When Al5P2AsN2 (space group I-4m2, no. 119) is calculated with PET-MAD-S 1.6 (machine-learned potential) (remark: without LO-TO splitting), the highest Γ-point phonon frequency is 604 cm^-1.